Computed values

- solid Co(hmds)(tmeda)(C4H14NSi2) (C4H14NSi2 has SMILES C[SiH](C)[N-][SiH](C)C), molecules packed in space group P21, Z(primitive) = 2: rev-vdW-DF2 (remark: this method missed its lab check on differences between like compounds; this functional's sublimation energies depend on the pseudopotentials) static sublimation energy (no vibrations) 142.2 kJ/mol, sublimation enthalpy at 298 K (estimated as the static energy minus 2RT) 137.2 kJ/mol, energy to separate the crystal into unrelaxed molecules 149.5 kJ/mol, energy change of a free molecule on relaxing from its shape in the crystal -7.3 kJ/mol
- solid Zr(C8H14NO2)2(OtBu)2 (C8H14NO2 has SMILES CC1(C)COC(C(C)(C)[O-])=N1), ordered representation of a disordered molecular crystal, in space group P21/c, primitive cell containing 4 formula units: rev-vdW-DF2 (remark: this method missed its lab check on differences between like compounds; this functional's sublimation energies depend on the pseudopotentials) static sublimation energy (no vibrations) 135.3 kJ/mol, sublimation enthalpy at 298 K (estimated as the static energy minus 2RT) 130.3 kJ/mol, energy to separate the crystal into unrelaxed molecules 140.7 kJ/mol, energy change of a free molecule on relaxing from its shape in the crystal -5.4 kJ/mol
- sublimation 1/4 Cu4(C6H15SSi)4(s) → CuC6H15SSi(g) (C6H15SSi has SMILES CC(C)(C)[Si](C)(C)[S-]), P-1 molecular crystal with 2 formula units in the primitive unit cell: r2SCAN-D4//rev-vdW-DF2 (remark: the same calculation in rev-vdW-DF2 missed its lab check on differences between like compounds) static sublimation energy (no vibrations) 268.6 kJ/mol, sublimation enthalpy at 298 K (estimated as the static energy minus 2RT) 263.6 kJ/mol
- solid Ru(tfac)2(CO)2, ordered representation of a disordered molecular crystal, in space group P-1, primitive cell containing 2 formula units: r2SCAN+rVV10//rev-vdW-DF2 (remark: the same calculation in rev-vdW-DF2 missed its lab check on differences between like compounds) static sublimation energy (no vibrations) 121.1 kJ/mol, sublimation enthalpy at 298 K 116.0 kJ/mol
- sublimation 1/2 Cu2(C8H17N2O)2(s) → CuC8H17N2O(g) (C8H17N2O has SMILES COC(=NC(C)C)[N-]C(C)C), P-1 molecular crystal with 4 formula units in the primitive unit cell: PBE0-D4//rev-vdW-DF2 (remark: the same calculation in rev-vdW-DF2 missed its lab check on differences between like compounds) static sublimation energy (no vibrations) 287.6 kJ/mol, sublimation enthalpy at 298 K (estimated as the static energy minus 2RT) 282.6 kJ/mol
- solid Ga(C14H26N3)(Et)2 (C14H26N3 has SMILES CC(C)(C)NCc1ccc(CNC(C)(C)C)[n-]1), molecular solid, P21/c, 4 f.u. per primitive cell, assumed isostructural with the aluminum analogue: rev-vdW-DF2 (remark: this method missed its lab check on differences between like compounds; the molecule's bonding changes as it leaves the crystal; this functional's sublimation energies depend on the pseudopotentials) static sublimation energy (no vibrations) 150.7 kJ/mol, sublimation enthalpy at 298 K (estimated as the static energy minus 2RT) 145.7 kJ/mol, energy to separate the crystal into unrelaxed molecules 162.5 kJ/mol, energy change of a free molecule on relaxing from its shape in the crystal -11.9 kJ/mol
- solid-phase HfBr<sub>4</sub>, molecular crystal, space group Pa-3, 8 formula units per primitive cell, hypothetical packing copied from the Ti analogue: rev-vdW-DF2 (remark: this method missed its lab check on differences between like compounds; the real compound may be bridged, and far less volatile; this functional's sublimation energies depend on the pseudopotentials) static sublimation energy (no vibrations) 62.8 kJ/mol, sublimation enthalpy at 298 K 57.8 kJ/mol, energy to separate the crystal into unrelaxed molecules 62.8 kJ/mol, energy change of a free molecule on relaxing from its shape in the crystal 0.0 kJ/mol
- Rh<sub>4</sub>F<sub>20</sub> sublimation, P21/c molecular crystal with 2 formula units in the primitive unit cell: rev-vdW-DF2 (remark: this method missed its lab check on differences between like compounds; a free molecule has an imaginary mode; a free molecule's electronic state is unsure; this functional's sublimation energies depend on the pseudopotentials) static sublimation energy (no vibrations) 115.0 kJ/mol, sublimation enthalpy at 298 K 110.4 kJ/mol, energy to separate the crystal into unrelaxed molecules 116.4 kJ/mol, energy change of a free molecule on relaxing from its shape in the crystal -1.4 kJ/mol
- the sublimation 1/3 Ga3(CH4N)3H6(s) → GaCH6N(g) (CH4N has SMILES C[NH-]), molecular crystal, space group Pna21, 4 formula units per primitive cell: PBE0-D4//rev-vdW-DF2 (remark: the same calculation in rev-vdW-DF2 missed its lab check on differences between like compounds) static sublimation energy (no vibrations) 150.8 kJ/mol, sublimation enthalpy at 298 K (estimated as the static energy minus 2RT) 145.8 kJ/mol
- sublimation Zn3(C6H12NO)3(Me)3(s) → Zn3(C6H12NO)3(Me)3(g) (C6H12NO has SMILES CC([O-])=NC(C)(C)C), P-1 molecular crystal with 2 formula units in the primitive unit cell: PBE0-D4//rev-vdW-DF2 (remark: the same calculation in rev-vdW-DF2 missed its lab check on differences between like compounds) static sublimation energy (no vibrations) 132.2 kJ/mol, sublimation enthalpy at 298 K (estimated as the static energy minus 2RT) 127.3 kJ/mol, D4 dispersion part of the static sublimation energy 156.2 kJ/mol
- the sublimation Co2(CO)8(s) → Co2(CO)8(g), molecular crystal, space group P21/m, 4 formula units per primitive cell: r2SCAN-D4//rev-vdW-DF2 (remark: the same calculation in rev-vdW-DF2 missed its lab check on differences between like compounds) static sublimation energy (no vibrations) 90.4 kJ/mol, sublimation enthalpy at 298 K 85.5 kJ/mol, D4 dispersion part of the static sublimation energy 51.6 kJ/mol
- transfer of 2 VF<sub>5</sub> units from the solid to the gas phase as V<sub>2</sub>F<sub>10</sub>, chain structure, space group Pnma, 8 formula units per primitive cell: r2SCAN+rVV10//rev-vdW-DF2 (remark: the same calculation in rev-vdW-DF2 missed its lab check on differences between like compounds) static sublimation energy (no vibrations) 84.1 kJ/mol, sublimation enthalpy at 298 K (estimated as the static energy minus 2RT) 79.1 kJ/mol
- solid Pt(C10H5F7NO)2 (C10H5F7NO has SMILES [O-]C(=Cc1ccccn1)C(F)(F)C(F)(F)C(F)(F)F), molecular solid, P21/c, 2 f.u. per primitive cell, assumed isostructural with the palladium analogue: rev-vdW-DF2 (remark: this method missed its lab check on differences between like compounds; this functional's sublimation energies depend on the pseudopotentials) static sublimation energy (no vibrations) 163.2 kJ/mol, sublimation enthalpy at 298 K (estimated as the static energy minus 2RT) 158.3 kJ/mol, energy to separate the crystal into unrelaxed molecules 174.9 kJ/mol, energy change of a free molecule on relaxing from its shape in the crystal -11.7 kJ/mol
- HfI<sub>4</sub> sublimation, polymeric chains, space group C2/c, 4 formula units in the primitive cell: PBE0-D4//rev-vdW-DF2 (remark: the same calculation in rev-vdW-DF2 missed its lab check on differences between like compounds) static sublimation energy (no vibrations) 128.5 kJ/mol, sublimation enthalpy at 298 K 123.7 kJ/mol, D4 dispersion part of the static sublimation energy 113.2 kJ/mol
- MoOF<sub>4</sub> sublimation, polymeric chains, space group P21/c, 8 formula units in the primitive cell: r2SCAN+rVV10//rev-vdW-DF2 (remark: the same calculation in rev-vdW-DF2 missed its lab check on differences between like compounds) static sublimation energy (no vibrations) 82.5 kJ/mol, sublimation enthalpy at 298 K 77.7 kJ/mol
- sublimation Zr2(C6H15NSi)2(NMe2)4(s) → Zr2(C6H15NSi)2(NMe2)4(g) (C6H15NSi has SMILES CC(C)(C)[Si](C)(C)[N-2]), P21/c molecular crystal with 2 formula units in the primitive unit cell: r2SCAN+rVV10//rev-vdW-DF2 (remark: the same calculation in rev-vdW-DF2 missed its lab check on differences between like compounds) static sublimation energy (no vibrations) 162.1 kJ/mol, sublimation enthalpy at 298 K 158.9 kJ/mol
- solid Fe(C4H6)(CO)3 (C4H6 has SMILES C=CC=C), molecular crystal, space group P212121: PBE0-D4//rev-vdW-DF2 (remark: the same calculation in rev-vdW-DF2 missed its lab check on differences between like compounds) static sublimation energy (no vibrations) 63.8 kJ/mol, sublimation enthalpy at 298 K 58.4 kJ/mol, D4 dispersion part of the static sublimation energy 67.1 kJ/mol
- solid Ga(tBu)3, ordered model of a disordered molecular solid, space group P21/c, 8 formula units in the primitive cell, assumed isostructural with the aluminum analog: r2SCAN+rVV10//rev-vdW-DF2 (remark: the same calculation in rev-vdW-DF2 missed its lab check on differences between like compounds) static sublimation energy (no vibrations) 94.0 kJ/mol, sublimation enthalpy at 298 K (estimated as the static energy minus 2RT) 89.0 kJ/mol
- sublimation 1/2 Al2(C7H16NO2)2(Me)4(s) → AlC9H22NO2(g) (C7H16NO2 has SMILES COCCNCC(C)(C)[O-]), P-1 molecular crystal with 2 formula units in the primitive unit cell: r2SCAN-D4//rev-vdW-DF2 (remark: the same calculation in rev-vdW-DF2 missed its lab check on differences between like compounds) static sublimation energy (no vibrations) 133.0 kJ/mol, sublimation enthalpy at 298 K (estimated as the static energy minus 2RT) 128.0 kJ/mol
- solid-state Mn(CO)₅I, molecular crystal, space group Cmcm, 2 formula units per primitive cell: PBE0-D4//rev-vdW-DF2 (remark: the same calculation in rev-vdW-DF2 missed its lab check on differences between like compounds) static sublimation energy (no vibrations) 82.8 kJ/mol, sublimation enthalpy at 298 K 78.1 kJ/mol, D4 dispersion part of the static sublimation energy 83.6 kJ/mol
- solid Cu(C7H10F6NO)2 (C7H10F6NO has SMILES CNC(C)CC([O-])(C(F)(F)F)C(F)(F)F), molecular crystal, space group P2/c, 2 formula units per primitive cell: r2SCAN-D4//rev-vdW-DF2 (remark: the same calculation in rev-vdW-DF2 missed its lab check on differences between like compounds) static sublimation energy (no vibrations) 115.1 kJ/mol, sublimation enthalpy at 298 K 109.3 kJ/mol, D4 dispersion part of the static sublimation energy 64.8 kJ/mol
- solid Al(C11H24N3)3 (C11H24N3 has SMILES CCN(CC)C(=NC(C)C)[N-]C(C)C), molecular crystal, space group C2/c, 2 formula units per primitive cell, hypothetical packing copied from the In analogue: r2SCAN-D4//rev-vdW-DF2 (remark: the same calculation in rev-vdW-DF2 missed its lab check on differences between like compounds) static sublimation energy (no vibrations) 138.3 kJ/mol, sublimation enthalpy at 298 K (estimated as the static energy minus 2RT) 133.3 kJ/mol, D4 dispersion part of the static sublimation energy 109.0 kJ/mol
- solid Ru(GeCl3)2(CO)4, molecular crystal, space group P21, 4 formula units per primitive cell: rev-vdW-DF2 (remark: this method missed its lab check on differences between like compounds; this functional's sublimation energies depend on the pseudopotentials) static sublimation energy (no vibrations) 107.5 kJ/mol, sublimation enthalpy at 298 K (estimated as the static energy minus 2RT) 102.5 kJ/mol, energy to separate the crystal into unrelaxed molecules 114.8 kJ/mol, energy change of a free molecule on relaxing from its shape in the crystal -7.3 kJ/mol
- solid Bi(C7H14NS2)3 (C7H14NS2 has SMILES CCCCN(CC)C(=S)[S-]), P-1 molecular crystal with 2 formula units in the primitive unit cell: rev-vdW-DF2 (remark: this method missed its lab check on differences between like compounds; this functional's sublimation energies depend on the pseudopotentials) static sublimation energy (no vibrations) 260.7 kJ/mol, sublimation enthalpy at 298 K (estimated as the static energy minus 2RT) 255.7 kJ/mol, energy to separate the crystal into unrelaxed molecules 282.6 kJ/mol, energy change of a free molecule on relaxing from its shape in the crystal -21.9 kJ/mol